Simulation summary

The (100) facet of TiTa (space group Cmmm) (8.1 Å film) was studied in PBE (remark: doubtful: it includes the strain energy of another functional's geometry), where its surface energy equals 2.0 J/m².
Within PBEsol, the (110) surface of NiCuAl2 (space group P4/mmm) (6.1 Å film) is found to have a surface energy of 1.5 J/m².
The (100) facet of Pd5Cu2 (space group C2/m) (10.9 Å film) was studied in LDA, where its surface energy equals 2.3 J/m².
Within SevenNet-l3i5 (machine-learned potential), the (110) facet of RuNi (space group P4/mmm) (12.8 Å film) is found to have a surface energy of 2.2 J/m².
Within PBE, the (100) facet of ordered Hf0.5Ti0.5O2 (space group P-421m) (7.1 Å film) is found to have a surface energy of 0.9 J/m².
The (010) facet of HfWO4 (space group Cmmm) (10.5 Å film) was studied in SevenNet-l3i5 (machine-learned potential), where its surface energy equals 1.0 J/m².
The (010) facet of molybdenum diphosphide (MoP2) (space group Cmc21) (22.3 Å film) was studied in revPBE (remark: doubtful: it includes the strain energy of another functional's geometry), where its surface energy equals 1.1 J/m².
Within PBE, the (001) facet of indium (In) (space group Cmce) (7.6 Å film) (remark: doubtful: it includes the strain energy of another functional's geometry) is found to have a surface energy of 0.2 J/m². When In (I4/mmm) is measured, the mean surface energy is 0.63 J/m² (generally measured just below melting point).
Within LDA, the (100) facet of zinc metasilicate (ZnSiO3) (space group C2/m) (11.8 Å film) is found to have a surface energy of 2.1 J/m².
Within PBE, the (010) facet of In4AlP3Sb2 (space group R3m) (6.4 Å film) (remark: doubtful: it includes the strain energy of another functional's geometry) is found to have a surface energy of 0.5 J/m².
Within PBE, the (11-20) facet of MgHgSeTe (space group P3m1) (8.9 Å film) (remark: doubtful: it includes the strain energy of another functional's geometry) is found to have a surface energy of 0.2 J/m².
Within EAM (force field), the (110) facet of tantalum metal (Ta) (space group Im-3m) (4.6 Å film) is found to have a surface energy of 1.9 J/m². Measurements on Ta (Im-3m) find a mean surface energy of 2.5 J/m² (solid at melting point).
Within SevenNet-0 (machine-learned potential), the (10-10) facet of copper monoselenide (CuSe) (space group P63/mmc) (6.7 Å film) is found to have a surface energy of 0.2 J/m².
Within PBE, the (11-20) facet of Sn2Si3C4Ge (space group P3m1) (6.9 Å film) is found to have a surface energy of 1.1 J/m².
Within PBE, the (110) surface of Heusler TiCo2Mn (space group Fm-3m) (8.3 Å film) (remark: doubtful) is found to have a surface energy of 2.2 J/m².
The (100) facet of titanium monoselenide (TiSe) (space group Pnma) (12.8 Å film) was studied in RPBE (remark: doubtful: it includes the strain energy of another functional's geometry), where its surface energy equals 1.2 J/m².
The (100) facet of zirconium cobalt hydride (ZrCoH3) (space group Cmcm) (5.3 Å film) was studied in PBE, where its surface energy equals 1.8 J/m².
The (11-20) surface of CaGe2 (space group P63mc) (6.0 Å film) was studied in PBE (remark: doubtful: it includes the strain energy of another functional's geometry), where its surface energy equals 0.8 J/m².
The (110) facet of ordered Sn0.5Si0.5O2 (space group I41/amd) (7.0 Å film) was studied in PET-OMAD-S (machine-learned potential), where its surface energy equals 1.2 J/m².
The (100) surface of NbWSi4 (space group C2/m) (16.1 Å film) was studied in PBE, where its surface energy equals 2.1 J/m².
Within PBE, the (10-10) facet of LiTlGe (space group P63mc) (3.9 Å film) (remark: doubtful: it includes the strain energy of another functional's geometry) is found to have a surface energy of 0.6 J/m².
The (10-11) facet of rhombohedral GST124 (11.2 Å film) was studied in PBEsol (remark: doubtful: it includes the strain energy of another functional's geometry), where its surface energy equals 0.4 J/m².
The (110) facet of β-gallium(III) nitride (9.7 Å film) was studied in PET-OMat-S (machine-learned potential), where its surface energy equals 1.7 J/m².
Within WC, the (110) facet of ZrPtGe (space group F-43m) (8.7 Å film) (remark: doubtful: it includes the strain energy of another functional's geometry) is found to have a surface energy of 2.2 J/m².